Calculated properties

* F-43m InP containing 6.1×10²⁰ cm⁻³ of Ti_In defects (3.12% of In sites), periodic array of neutral dopants, at the undoped r2SCAN+rVV10 lattice, site symmetry -42m, no spin-orbit coupling: TASK on r2SCAN geometries (remark: not checked against measurements; another form is close in energy, and other methods may prefer it) computed lowest majority-spin in-gap impurity band centre, E − E_VBM 0.82 eV, computed bottom of the lowest majority-spin impurity band in the gap, above the valence band edge 0.80 eV, computed upper edge of the lowest majority-spin in-gap impurity band above the VBM 0.87 eV, occupation of the lowest majority-spin impurity-derived band between the VBM and CBM 100 %, titanium share of the lowest majority-spin impurity-derived band in the band gap 78 %, percentage of the lowest majority-spin in-gap impurity band on the neighbors of Ti 5 %